Calculations on Ce on Zn's site in wurtzite ZnO (P63mc) with DD-RSH-CAM (remark: not checked against measurements) yield a zero-phonon line (ZPL) for hole capture at q = +1 of 2.48 eV, a relaxation energy for hole capture in charge state +1 of 1.15 eV, a mean energy of the phonons coupled to hole capture by a centre of charge +1 of 70 meV, a Huang–Rhys factor (lower bound) for hole capture in the +1 charge state of 16.4, a classical hole capture barrier from the configuration coordinate diagram (initial charge +1) of 0.38 eV and a vertical emission energy for radiative hole capture by the +1 state of 1.33 eV.
With harmonic transition-state theory on optB88-vdW//rev-vdW-DF2, we obtain for CH3C(CH2)CH3(ads) → CH3C(CH)CH3(ads) + H(ads) on the Rh(111) surface (remark: the same calculation in rev-vdW-DF2 missed its lab check on barriers) a base-10 logarithm of the forward reaction rate constant in s⁻¹ at 200 °C of 9.0, a base-10 logarithm of the forward reaction rate constant in s⁻¹ at 300 °C of 9.7, a base-10 logarithm of the forward reaction rate constant in s⁻¹ at 400 °C of 10.2, a log10 of the reverse reaction rate per site in s⁻¹ at unit coverages and 300 °C of 8.3 and a log10 of the reaction probability per gas-surface collision at 300 °C of 0.0.
Calculations on an O atom (bonded to 2 In and 1 Zn; 3.07 Å from the defect) at an O vacancy (charge 0; the missing O was bonded to 3 In and 1 Ga; nearest metals In at 1.7 Å, Ga at 1.8 Å, In at 2.4 Å, In at 2.6 Å and Zn at 3.3 Å) in low-density a-InGaZnO4 (ρ = 5.53 g/cm³) with r²SCAN (remark: such values missed their lab check; a learned potential made the glass) yield a nuclear quadrupole coupling constant C_Q of ¹⁷O of 4.45 MHz and a quadrupole asymmetry parameter η of 0.39.
Calculations on interstitial H neighboring a F-on-O substitution in ferroelectric orthorhombic hafnium dioxide (q = 0, 3-coordinate O site, point group C1) with r²SCAN yield a minimum H-Hf bond distance at the defect site of 1.957 Å, a F–H bond length at the defect of 2.038 Å and a total spin moment m_spin of 0 μ_B.
Calculations on the Zr self-interstitial in zirconium disilicide (ZrSi2) (Cmcm) (non-split, open-site interstitial, lowest E_f of those found) with RPBE + dilute-defect thermodynamics with r²SCAN vibrations (remark: not checked against measurements) yield a log10 of the equilibrium defect site fraction (per lattice site) at 400 °C, on-stoichiometry of -39.0, a log10 of the equilibrium defect concentration per lattice site at 400 °C with 0.2 at.% excess Si of -44.1 and a log10 of the equilibrium defect concentration per lattice site at 400 °C with 0.2 at.% excess Zr of -28.8.
Calculations on a C-on-Si substitution neighboring a C-on-Si substitution in β-trisilicon tetranitride (charge -1, spin 1/2, about C1 symmetry, nucleus: Si with 4 N at 1.73 to 1.78 Å, 2.99 Å from the atom with the most spin) with r²SCAN on HSE06 geometries (remark: this charge is never the stable one) yield a ∫(ρ↑ − ρ↓) dV over the atom's Voronoi cell of 0.015 electrons.
Calculations on Sc-doped rocksalt AlN with 8.33% of the cation sites substituted (zero stress, one Al44Sc4N48 special quasirandom structure (SQS)) with r²SCAN (remark: the same calculation in HSE06 missed its lab check) yield a calculated band gap Eg (counting any defect levels) of 3.16 eV.
Calculations on the reaction O-H* + Mo(NtBu)2(NMe2)2 → O-Mo(NtBu)2(NMe2)* + HNMe2 (Mo(NtBu)2(NMe2)2 = bis(tert-butylimido)bis(dimethylamido)molybdenum) at a full inhibitor layer of trimethoxy(propyl)silane (bound by Si(nPr)(OMe)3 + H* → SiC5H13O2* + CH4O; 2.8 per nm²) on amorphous SiO2 film surface with an areal OH density of 4.1/nm² (1.45 nm² supercell, gas pressure 10 Pa) with transition-state theory on rev-vdW-DF2//r²SCAN+rVV10 (remark: not checked against measurements; from a constrained structure, not a true saddle; one patch of a glass that a learned potential made; the slab has a lower form; with estimated vibrations) yield a log10 of the rate constant from the adsorbed state in s⁻¹ at 250 °C of -43.5.